Calculated properties

We ran transition-state theory on RPBE//r2SCAN+rVV10 on the reaction CH3* + H* → CH4(g) (recombinative desorption) at two bonded surface atoms (B-CH3 and N-H) on otherwise bare GaN(10-10) (1.32 nm² surface cell) (remark: r2SCAN+rVV10 missed its lab check on barriers) and found that its log10(k/s⁻¹) at 700 °C is 3.6, its log10(k/s⁻¹) at 900 °C is 5.3 and its log10(k/s⁻¹) at 1100 °C is 6.5. We ran optB86b-vdW on r2SCAN geometries on Zr on Pd's site in Pd2Si (P-62m) (the lowest of the inequivalent sites) (remark: not checked against measurements; the whole cell distorts, so it may depend on the cell's size) and found that its dissolution energy of Zr with elemental bulk Zr and Pd as reference states is -0.32 eV.